Computed values

formula, case, theory, remark, result
a free-standing (101) film of 3 cation layers cut from tetragonal (P42/nmc) Hf0.5Zr0.5O2, "indexed on a 3.6 × 3.6 × 5.2 Å cell, Hf and Zr in alternate planes, bare", r²SCAN+rVV10, not checked against measurements; it may have no barrier to the lower form; only metastable, interlayer spacing between cation layers 1 and 2 (numbered from the surface with the higher vacuum level) 2.890 Å; interlayer spacing between cation layers 2 and 3 (numbered from the surface with the higher vacuum level) 2.886 Å
a free-standing (101) film of 8 cation layers cut from polar orthorhombic (Pca21) ZrO2, "polar axis c, with 3 HCl taken up on each face per 37 Å² cell", r²SCAN+rVV10, not checked against measurements; it may have no barrier to the lower form; only metastable, "out-of-plane distance between metal-ion layers 1 and 2, numbered from the positively poled face 1.895 Å; out-of-plane distance between metal-ion layers 2 and 3, numbered from the positively poled face 2.118 Å; out-of-plane distance between metal-ion layers 3 and 4, numbered from the positively poled face 1.695 Å; out-of-plane distance between metal-ion layers 4 and 5, numbered from the positively poled face 1.884 Å; out-of-plane distance between metal-ion layers 5 and 6, numbered from the positively poled face 1.843 Å; out-of-plane distance between metal-ion layers 6 and 7, numbered from the positively poled face 1.853 Å"
"freestanding HfO2 membrane with (001) faces and 8 cation layers, derived from the tetragonal P42/nmc polymorph", "indexed on a 3.6 × 3.6 × 5.2 Å cell, with 2 × (O replaced by 2 F) on each face per 25 Å² cell", r²SCAN+rVV10, "not checked against measurements; the film left that phase as it relaxed, and what it became depends on the search", "interlayer spacing between cation layers 1 and 2 (numbered from the surface, averaged over both faces) 2.547 Å; interlayer spacing between cation layers 2 and 3 (numbered from the surface, averaged over both faces) 2.526 Å; interlayer spacing between cation layers 3 and 4 (numbered from the surface, averaged over both faces) 2.531 Å; interlayer spacing between cation layers 4 and 5 (numbered from the surface, averaged over both faces) 2.528 Å"